Formula, Symmetry, Case, Method, Remark, Mo 3d BE shift vs. pristine crystal [eV], Mo 3d initial-state CLS vs. defect-free bulk [eV], Core-hole screening component of the molybdenum 3d XPS chemical shift vs. the defect-free crystal [eV]
2H-MoS₂, P6₃/mmc, "Cl_S-N_S complex, 2H polytype, at the measured lattice, charge 0, atom: Mo with 1 N at 2.00 Å, 4 S at 2.40 Å and 1 Cl at 2.52 Å, 2.0 Å from the defect", r2SCAN ΔSCF, "such values missed their lab check, which had only other elements", 0.26, 0.27, -0.01